First-principles data

HfTiC2 (space group R-3m), neutral Hf vacancy, 28-atom cell, from the pure elements | SevenNet-l3i5 (machine-learned potential) | formation enthalpy 7.47 eV
anti-NiAs-type NbN, neutral missing nitrogen atom, 36-atom simulation cell, N-rich chemical potentials | PBEsol | formation enthalpy 3.16 eV
Li2CdSiO4 (space group C2/m), neutral missing oxygen atom (5-fold site), biaxial ε∥ = -2.4%, (001) plane in the ordered lattice's basis, cell size 24 atoms, μi at pure-element values | revTPSS (remark: doubtful: it includes the strain energy of another functional's geometry) | formation enthalpy 5.25 eV
Hf2IrPtSi2 (space group Pmc21), neutral silicon self-interstitial, 24-atom simulation cell, with respect to the elemental phases | PET-MAD-S 1.6 (machine-learned potential) | formation enthalpy 4.47 eV
In2GaAlN4 (space group P3m1), neutral indium antisite on the gallium site, 32-atom simulation cell, with respect to the elemental phases | PBEsol (remark: doubtful: it includes the strain energy of another functional's geometry) | formation enthalpy 1.09 eV
ZrSi3O8 (space group P3), neutral missing silicon atom (site 3 of 3), 36-atom simulation cell, with respect to the elemental phases | PBE (remark: doubtful: it includes the strain energy of another functional's geometry) | formation enthalpy 13.34 eV
ZnTe (space group P63mc), neutral missing tellurium atom (site 2 of 2), 32-atom simulation cell, Te-rich chemical potentials | r2SCAN (remark: doubtful: it includes the strain energy of another functional's geometry) | formation enthalpy 3.30 eV
In2GaAlO6 (space group P-6m2), neutral missing oxygen atom (next to 3 Al), 30-atom simulation cell, with respect to the elemental phases | PBE (remark: doubtful: it includes the strain energy of another functional's geometry) | formation enthalpy 6.09 eV
rocksalt BaS, neutral missing barium atom, 32-atom simulation cell, S-rich chemical potentials | r2SCAN | formation enthalpy 3.07 eV
Hf2ZrTa3N6 (space group P3m1), neutral Hf vacancy (site 2 of 2), 48-atom cell, from the pure elements | PET-MAD-S 1.6 (machine-learned potential) | formation enthalpy 1.95 eV
zincblende CdTe (space group F-43m), neutral cadmium self-interstitial, 32-atom simulation cell, Te-rich chemical potentials | PBEsol | formation enthalpy 2.50 eV
SnGeSSe3 (space group P3m1), neutral selenium antisite on the tin site, 24-atom simulation cell, with respect to the elemental phases | r²SCAN+D3(BJ) (remark: doubtful: it includes the strain energy of another functional's geometry) | formation enthalpy 1.83 eV